{"formula": "Bi2O9Si3", "sg": "No. 176", "case": "S replacing O (S_{O}) (next to 2 Si), 1 in 18", "xc": "GGA-PBEsol", "substitutional energy [eV]": 3.94}
{"formula": "As4Cu4Sr3", "sg": "No. 164", "case": "La replacing Sr (La_{Sr}) (site 2 of 2), 1 in 9", "xc": "HSE06 hybrid DFT", "substitutional energy [eV]": -1.21}
{"formula": "hexagonal gallium monophosphide", "case": "Ni replacing Ga (Ni_{Ga}), 1 in 18", "xc": "DFT-LDA", "remark": "doubtful: it includes the strain energy of another functional's geometry", "substitutional energy [eV]": 1.50}
{"formula": "HfS2Se2Ta", "sg": "No. 12", "case": "Br replacing S (Br_{S}), 1 in 12", "xc": "HSE06+D3(BJ)", "substitutional energy [eV]": -0.30}
{"formula": "In3IrRhTi3", "sg": "No. 143", "case": "Ru replacing Rh (Ru_{Rh}), 1 in 6", "xc": "HSE06 hybrid DFT", "remark": "doubtful: it includes the strain energy of another functional's geometry", "substitutional energy [eV]": 0.39}
{"formula": "double perovskite strontium aluminum tantalate", "case": "Pt replacing Al (Pt_{Al}), 1 in 4", "xc": "GGA-PBEsol", "substitutional energy [eV]": 8.43}
{"formula": "Heusler GaRu2V", "case": "Mn replacing Ru (Mn_{Ru}), 1 in 16", "xc": "DFT-LDA", "remark": "doubtful: it includes the strain energy of another functional's geometry", "substitutional energy [eV]": 0.50}
{"formula": "α-cristobalite GeO2", "sg": "P41212", "case": "Pt substituting for Ge, 1 in 8", "xc": "MACE-MPA-0 (machine-learned potential)", "substitutional energy [eV]": 5.79}
{"formula": "magnesium selenate", "sg": "No. 62", "case": "Au replacing Mg (Au_{Mg}), 1 in 8", "xc": "HSE06 hybrid DFT", "substitutional energy [eV]": 7.57}
{"formula": "CsCl-type ruthenium monosilicide", "sg": "No. 221", "case": "Zn replacing Ru (Zn_{Ru}), 1 in 16", "xc": "r2SCAN+SOC", "remark": "doubtful: it includes the strain energy of another functional's geometry", "substitutional energy [eV]": 3.45}
{"formula": "La2Pt4AlSi3", "sg": "C222", "case": "In substituting for Si (4-fold site), 1 in 9", "xc": "r2SCAN+rVV10", "remark": "doubtful: it includes the strain energy of another functional's geometry", "substitutional energy [eV]": 0.67}
{"formula": "As4Cd2Ge", "sg": "No. 62", "case": "Pb replacing Ge (Pb_{Ge}), 1 in 4", "xc": "HSE06 hybrid DFT", "remark": "doubtful: it includes the strain energy of another functional's geometry", "substitutional energy [eV]": 0.71}
{"formula": "AuNb6Ni", "sg": "No. 200", "case": "Pt replacing Ni (Pt_{Ni}), 1 in 4", "xc": "MS-PBEl", "remark": "doubtful: it includes the strain energy of another functional's geometry", "substitutional energy [eV]": -1.77}
{"formula": "Mg2O6ScW", "sg": "No. 146", "case": "Li replacing Mg (Li_{Mg}) (site 2 of 2), 1 in 8", "xc": "GGA-PBEsol", "substitutional energy [eV]": -0.16}
{"formula": "La2STe2", "sg": "No. 36", "case": "Sb replacing Te (Sb_{Te}) (10-fold site), 1 in 12", "xc": "DFT-LDA", "remark": "doubtful: it includes the strain energy of another functional's geometry", "substitutional energy [eV]": 1.97}
{"formula": "Al3AuPt2Zr3", "sg": "No. 157", "case": "Fe replacing Pt (Fe_{Pt}), 1 in 6", "xc": "mBEEF", "remark": "doubtful: it includes the strain energy of another functional's geometry", "substitutional energy [eV]": 2.87}
{"formula": "cubic barium metastannate", "sg": "No. 221", "case": "Co replacing Sn (Co_{Sn}), 1 in 8", "xc": "GGA-PBEsol", "substitutional energy [eV]": 3.96}
{"formula": "Pt9AgCu2", "sg": "P4/mmm", "case": "In substituting for Ag, 1 in 4", "xc": "r2SCAN+SOC", "remark": "doubtful: it includes the strain energy of another functional's geometry", "substitutional energy [eV]": -1.54}
{"formula": "AgBa3S6U", "sg": "No. 167", "case": "Zn replacing Ag (Zn_{Ag}), 1 in 4", "xc": "GGA-PBEsol", "substitutional energy [eV]": 0.40}
{"formula": "Heusler Co2FeGa", "case": "Al replacing Fe (Al_{Fe}), 1 in 8", "xc": "PET-OMat-S (machine-learned potential)", "substitutional energy [eV]": -0.76}
{"formula": "Heusler Ga2LiRh", "case": "Ir replacing Rh (Ir_{Rh}), 1 in 8", "xc": "DFT-LDA", "substitutional energy [eV]": 0.26}
{"formula": "PtSSe3Ta", "sg": "No. 156", "case": "As replacing Se (As_{Se}) (site 3 of 3), 1 in 12", "xc": "r2SCAN+D3(BJ)", "substitutional energy [eV]": 0.85}
{"formula": "A15 Nb3Pt", "sg": "Pm-3n", "case": "Si substituting for Pt, 1 in 8", "xc": "optB88-vdW", "remark": "doubtful: it includes the strain energy of another functional's geometry", "substitutional energy [eV]": 0.00}
{"formula": "MoRu3Si2", "sg": "No. 123", "case": "Co replacing Ru (Co_{Ru}) (13-fold site), 1 in 12", "xc": "HSE06 hybrid DFT", "substitutional energy [eV]": 1.16}
{"formula": "Al2Y8Zn", "sg": "No. 2", "case": "Sr replacing Y (Sr_{Y}) (next to 2 Al, 10 Y and 1 Zn), 1 in 24", "xc": "BLYP", "remark": "doubtful: it includes the strain energy of another functional's geometry", "substitutional energy [eV]": 0.38}
{"formula": "L10 AuCu", "sg": "P4/mmm", "case": "Y substituting for Au, 1 in 16", "xc": "GGA-PBEsol", "substitutional energy [eV]": -0.84}
{"formula": "GaPd2Y3", "sg": "No. 123", "case": "La replacing Y (La_{Y}) (8-fold site), 1 in 12", "xc": "WC", "remark": "doubtful: it includes the strain energy of another functional's geometry", "substitutional energy [eV]": 0.47}
{"formula": "Al4As3In2P3", "sg": "No. 156", "case": "Ge replacing In (Ge_{In}) (next to 3 As and 1 P), 1 in 8", "xc": "PET-OMat-S (machine-learned potential)", "substitutional energy [eV]": 0.46}
{"formula": "IPoSb", "sg": "No. 12", "case": "Te replacing I (Te_{I}), 1 in 12", "xc": "r2SCAN+D3(BJ)", "substitutional energy [eV]": 1.41}
{"formula": "Ba3In2O6", "sg": "No. 139", "case": "Tl replacing In (Tl_{In}), 1 in 6", "xc": "r2SCAN meta-GGA", "substitutional energy [eV]": 2.62}
{"formula": "AuLiP2", "sg": "No. 9", "case": "Zn replacing Au (Zn_{Au}), 1 in 10", "xc": "GGA-PBEsol", "substitutional energy [eV]": 0.66}
{"formula": "Co2NiAg", "sg": "I4/mmm", "case": "Au substituting for Co, 1 in 18", "xc": "GGA-PBEsol", "substitutional energy [eV]": -0.19}